First-principles data

According to r2SCAN+SOC, the (010) surface of orthorhombic Pd2Bi [Cmc21] (18.2-Å-thick slab) has an average DOS within approximately ±0.2 eV of the Fermi level of 0.418 states/eV per atom.

According to r2SCAN, a neutral missing Cd atom (VCd) in tetragonal CsMg2Cd2As3 [P4mm] (periodic cell with 32 atoms) has an average displacement of first-nearest-neighbor atoms away from the defect site of -0.093 Å and a maximum atomic displacement in the host lattice of 0.205 Å.

At the DD-r2SCANH level, orthorhombic InAl6N7 [Imm2] shows a theoretical maximum bandgap in the neighbourhood of the Fermi energy of 4.421 eV and a theoretical energy gap between occupied and unoccupied states of 4.421 eV.

At the SevenNet-l3i5 (machine-learned potential) level, a neutral Hg antisite on the S site (HgS) (site 3 of 3) in rhombohedral HgZn3S3Se [R3m] (relative to the pure elements, supercell of 32 atoms) shows an energy of formation of 1.89 eV.

At the SevenNet-0 (machine-learned potential) level, tetragonal GdCuOSe [P4/nmm] shows a formation enthalpy of -1.98 eV per atom.

At the r2SCAN level, the (10-10) surface of trigonal TiTa6Nb2 [P-3m1] (8.0-Å-thick slab) shows a surface energy of 2.74 J m⁻².

According to PBEsol+DMFT, Rb2NaRhBr6 [P-3m1] has a maximum long-time d-shell magnetic moment in the paramagnetic phase of 0.000 Bohr magnetons and a largest instantaneous d-electron local moment of 1.120 Bohr magnetons.

At the r2SCAN level, tetragonal Ni2AuIn [I-4m2] shows a formation enthalpy of -0.03 eV per atom.

At the MS1 level, Zr substituting for Hf (ZrHf) (site 3 of 3) in trigonal Hf5TaC4N2 [P-3m1] (site fraction 1/15) (remark: doubtful: it includes the strain energy of another functional's geometry) shows a ΔE_sub of 0.05 eV.

At the r2SCAN+D3(BJ)-ATM level, the (010) surface of monoclinic CuIn2Se3Cl [Cm] (8.2-Å-thick slab) shows an ionization potential of 5.13 eV.

At the PBEsol level, Br substituting for S (site 2 of 2) in MgCu2SiS3Se [Cm] (1 in 12) shows a ΔE_sub of 1.66 eV.

At the LDA+U level, monoclinic MgNiP2O7 [C2] shows a largest on-site spin moment of 1.777 Bohr magnetons.

At the LDA level, monoclinic LaLu3Te2SeS [Pm] (remark: doubtful: it includes the strain energy of another functional's geometry) shows an energy of mixing ΔE_mix (reference states: La4Te2SeS and Lu4Te2SeS, both in space group P2/m) of 13.85 meV/atom.

According to r2SCAN-L, tetragonal YbRu2Ge2 [I4/mmm] (remark: 4f levels left out) has a theoretical band-gap energy of 0.00 eV.

According to rev-vdW-DF2, the (10-11) surface of hexagonal Ge5Si [P-62m] (hydrogen-terminated film, 8.8 Å thick) has an electron affinity (EA) of 3.42 eV.

According to LDA, TiTa3Nb2Ge3 [R3] (remark: doubtful: it includes the strain energy of another functional's geometry) has a formation enthalpy of -0.02 eV per atom.

According to optB88-vdW, the (010) surface of monoclinic Sr3Mg2Al4 [C2/m] (7.2-Å-thick slab) has an average DOS within approximately ±0.2 eV of the Fermi level of 0.611 states/eV per atom.

At the HISS level, the (11-20) surface of rhombohedral RbScTe2 [R-3m] (4.3-Å-thick slab) (remark: doubtful: it includes the strain energy of another functional's geometry) shows a surface energy of 0.24 J m⁻².

At the r2SCAN level, Sc3Au2Al4 [C2/m] shows a formation enthalpy of -0.70 eV per atom.

At the HSE06 level, Sn substituting for Ga in SrGaSiH [P3m1] (1 in 9) shows a theoretical maximum bandgap in the neighbourhood of the Fermi energy of 0.786 eV and a theoretical energy gap between occupied and unoccupied states of 0.000 eV.

According to WC, the (100) surface of tetragonal VPt4 [I4/m] (9.2-Å-thick slab) has an average DOS within approximately ±0.2 eV of the Fermi level of 0.863 states/eV per atom.

At the PBEsol level, tetragonal MgCdZn2O4 [I-4m2] shows a softest optical mode frequency at q = 0 (negative if unstable) of 116.5 1/cm.

At the PBEsol level, the (001) surface of orthorhombic Nb6Mo5Ge [Immm] (6.8-Å-thick slab) shows a work function φ of 4.87 eV.

According to r2SCAN, N substituting for C (NC) (site 2 of 2) in β-niobium subcarbide [P-31m] (site fraction 1/9) has an a-axis lattice constant of 5.421 Å, a c-axis length of 4.942 Å, an average bond length at the dopant site (6 nearest neighbors) of 2.174 Å and a volumetric strain based on volume per atom of -0.463 %.